DFT results

Ru [P63/mmc], Hf on Ru's site at the basal ⟨a⟩ edge dislocation, Burgers vector 1/3⟨11-20⟩, line along ⟨1-100⟩, glide plane (0001), one defect per 9.3 Å of line | PBEsol (remark: the same calculation in r2SCAN missed its lab check in other metals) | segregation energy to the dislocation, sign chosen so that positive means attraction: 1.95 eV
gas-phase reaction HfI4 + cyclo[OSiH2OSiH2] → Hf(OSiH2OSiH2I)I3, second reactant: a molecular model of a siloxane ring of two Si; surface modeled: silica | transition-state theory with Eckart tunneling on ωB97M-V//ωB97X-D3(BJ) (remark: not checked against measurements; overstated, as the saddle lies below the reactants) | log₁₀[k∞(100 °C)/(cm³ molec⁻¹ s⁻¹)]: -9.6 | log₁₀[k∞(200 °C)/(cm³ molec⁻¹ s⁻¹)]: -9.9 | log₁₀[k∞(300 °C)/(cm³ molec⁻¹ s⁻¹)]: -10.4 | log₁₀[k∞(400 °C)/(cm³ molec⁻¹ s⁻¹)]: -10.9
Al3Zr [I4/mmm], Mg on Al's site, the 4e Al site, D023 structure | r²SCAN + defect scattering theory (remark: not checked against measurements) | orientationally averaged specific residual resistivity (dilute limit): 3.09 μΩ cm per at.% | a-axis residual resistivity per atomic percent in the dilute limit: 2.08 μΩ cm per at.% | Δρ0,c per at.% in the dilute limit: 5.11 μΩ cm per at.%
gas-phase reaction Al(CH3CH(CH3)O)(CH3)2 + SiH3OH → Al(OSiH3)(CH3)2 + CH3CH(CH3)OH, second reactant: a molecular model of a lone silanol, in its smallest model; surface modeled: silica | CCSD(T)//ωB97X-D3(BJ) (remark: not checked against measurements) | ΔHr(T = 298 K): -24.7 kJ mol⁻¹
bond scission in a free SiCl(OH)₃ molecule to form SiCl(OH)₂ and OH | ωB97M-V//ωB97X-D3(BJ) (remark: not checked against measurements) | ΔE_diss(0 K): 5.80 eV
BCl₃ adsorbed on clean Ge(100)-(2×2), primitive cell, buckled dimers, non-dissociative adsorption, θ = 0.78 nm⁻² | rev-vdW-DF2//r²SCAN+rVV10 (remark: the same calculation in r2SCAN+rVV10 missed its lab check; partly dissociated, with a bond stretched by over 18%; at best metastable, as a reacted form is lower in r2SCAN+rVV10) | E_slab+ads − E_slab − E_ads,free: -0.80 eV
bare Mo(110) surface versus an amorphous Si₃N₄ surface with 4.3 NH₂ per nm² and 4.3 NH per nm², initial uptake of Mo(CO)6 after the inhibitor butylamine (100 Pa; a layer with a one-molecule gap in each cell wherever it stays), partial pressure of the precursor: 10 Pa | transition-state theory on rev-vdW-DF2//r²SCAN+rVV10 (no better than guessing on published processes) (remark: this method missed its lab check on sticking probabilities; first steps on ideal surfaces, not a film's selectivity; one patch of a glass that a learned potential made; the slab has a lower form; this approach missed its lab check on selectivity; uptake on Si3N4 may be too low) | orders of magnitude by which uptake on Mo(110) is faster than on Si₃N₄ at 150 °C: -10.6
4H-silicon carbide, point defect Cl(C), 4H polytype, charge +2, spin 1/2, on the hexagonal site of C, about Cs symmetry, nucleus: C with 4 Si at 1.88 to 1.89 Å, 4.38 Å from the atom with the most spin, mean of 3 alike | r²SCAN on HSE06 geometries | Voronoi spin population of the atom: 0.014 electrons